First-principles data

Q: What does PET-OMat-S (machine-learned potential) give for Ca₃Pd₂Au (Cmmm)?
A: The bulk modulus K is 52 GPa.

Q: What does r²SCAN give for the (10-11) surface of Ta6NbCo6 (R-3m) (12.6 Å film)?
A: The workfunction is 4.28 eV.

Q: What does r2SCAN+rVV10 give for a Ga dopant on a Sn site (Ga_Sn) in L12 Pt₃Sn (1 in 8)?
A: The substitution energy E_sub is -0.26 eV.

Task: estimate the r²SCAN result for a Mo dopant on a Ti site (Mo_Ti) in TiPd₂Au₄ (C2/m) (1 in 4).
Answer: mean density of states in a window of roughly ±0.4 eV centred on E_F 0.457 states/eV per atom

Q: What does PBEsol give for a Pb dopant on a Bi site (Pb_Bi) (7-fold site) in La₃HfBi₅ (P6₃/mcm) (5% Pb)?
A: The mean density of states in a window of roughly ±0.4 eV centred on E_F is 0.359 states/eV per atom.

Task: estimate the PBEsol result for Zn₃CuS₄ (P-43m).
Answer: mean atomic volume 18.6 Å³/atom

Q: What does LDA give for a Sb dopant on a Se site (Sb_Se) (site 1 of 3) in Cd₄Se₃Te (Pc) (1 in 12) (remark: doubtful)?
A: The total spin moment m_s of the cell is 0.006 μB and the maximum spin magnetic moment on a single atom is 0.001 μB.

Task: estimate the PBEsol result for a (100) slab of Cu₂CdSiS₄ (I-42m) (13.5 Å film).
Answer: calculated bandgap energy 0.82 eV
In the lab, bulk Cu2CdSiS4 (wurtz-stannite, Pmn21) shows a band gap of 2.45 eV (300 K, indirect).

Task: estimate the HSE06 result for an As dopant on a Te site (As_Te) in Na₅CuO₂Te (P4/mmm) (1 in 4).
Answer: substitution energy E_sub 2.67 eV

Task: estimate the HSE06 result for Ba₂V₃O₉ (P2₁) (remark: doubtful).
Answer: calculated widest DOS gap near the Fermi level E_F 2.884 eV

Task: estimate the LDA result for Ag₃Cu (P-6m2) (remark: doubtful: it includes the strain energy of another functional's geometry).
Answer: formation energy from the elements 0.09 eV atom⁻¹

Task: estimate the optB88-vdW result for a Se dopant on a Te site (Se_Te) (3-fold site) in Sn₂Te₃ (R-3m) (1 in 21) (remark: doubtful: it includes the strain energy of another functional's geometry).
Answer: substitution energy E_sub -0.24 eV